Computed values

ωB97X-D3(BJ) run on gaseous AlH(SH), name: hydrido(sulfanyl)aluminium finished: harmonic normal-mode frequency no. 1 of 6 counted from the lowest = 382 cm-1, harmonic normal-mode frequency no. 2 of 6 counted from the lowest = 476 cm-1, harmonic normal-mode frequency no. 3 of 6 counted from the lowest = 512 cm-1, harmonic normal-mode frequency no. 4 of 6 counted from the lowest = 718 cm-1, harmonic normal-mode frequency no. 5 of 6 counted from the lowest = 1869 cm-1, harmonic normal-mode frequency no. 6 of 6 counted from the lowest = 2754 cm-1
r2SCAN+rVV10 run on OSG (SiCOH) with two methyl groups per three Si atoms (modeled as Si27C18O45H54), reaction Si-CH3 + H2 → Si-H + CH4 of one molecule with one Si-CH3 bond, at one 1.84 Å bond picked for a low product, with the attacked Si bonded to 3 O and 1 C, and the leaving C to 3 H and 1 Si at angles of 107°, 112° and 113° to the bond, before the molecule comes (remark: the glass is a bond-switching model) finished: Bader charge on the attacked Si atom = 3.15 e, Bader charge of the leaving carbon = -0.76 e
PBEsol on r2SCAN+rVV10 geometries run on cell of 16 MgO formula units in the NaCl structure with 2 Be substituting for Mg, +1% biaxially strained (001) film modeled by one SQS, P1 space group, pseudocubic axes chosen so that a ≤ b (remark: not checked against measurements) finished: site-averaged aa component of the O Born effective charge tensor = -1.97 e, mean Born effective charge Z*_bb of O = -1.97 e, avg. O Born effective charge (BEC, cc component) = -1.96 e
r2SCAN-D4//ωB97X-D3(BJ) run on Nb⁺ production in the gas phase through e⁻ + NbO → Nb⁺ + O + 2e⁻ (remark: not checked against measurements; an atom's spin-orbit lowering may be too small) finished: thermochemical threshold E_th(0 K) = 14.60 eV
RPBE on r2SCAN geometries run on Si_i in amorphous W2N, largest interstitial voids as initial sites, relaxed, arithmetic mean over sites (remark: the same calculation in r2SCAN missed its lab check; a learned potential made the glass; the glass settled further at some sites; single hops understate the barrier to diffusion) finished: lowest barrier for a single hop = 1.22 eV, formation energy of the saddle-point configuration of the lowest-barrier hop, with μ_Si = E(bulk Si) = 1.58 eV
PBEsol on HSE06 geometries run on 4H-silicon carbide, nearest-neighbor Vac_C–Al_Si pair, 4H polytype, charge -2, spin 1/2, on the hexagonal site of Si and the quasi-cubic site of C, about Cs symmetry, nucleus: Si with 3 C at 1.90 to 1.94 Å, with the most spin, mean of 2 alike finished: local spin population from Voronoi analysis = 0.224 electrons
PBEsol run on Pca2₁ HfO2 with 12.5% Y on cation sites, compensated by vacancies on 3.12% of O sites, biaxially strained (0%) (111) film, one Hf28Y4O62 special quasi-random supercell, monodomain state, direction 1 the long axis and direction 3 the polar axis, with P measured from fluorite (remark: not checked against measurements) finished: substrate-clamped piezoelectric constant d33,f in the out-of-plane direction = -0.22 pm/V
ωB97M-V//PBE0-D3(BJ) run on the gas-phase reaction AlH2Br → AlH2 + Br (remark: not checked against measurements) finished: bond-breaking enthalpy at 298 K = 431.9 kJ mol⁻¹, ΔG_rxn at 298 K and 1 bar = 395 kJ mol⁻¹, ΔG_rxn at 500 K and 1 bar = 370 kJ mol⁻¹, ΔG_rxn at 700 K and 1 bar = 345 kJ mol⁻¹